| Crystal | Space group | Theory | m$_h$* (harmonic average over directions) [m0] |
|---|---|---|---|
| SnZnO$_3$ | #155 | r2SCAN | 1.660 |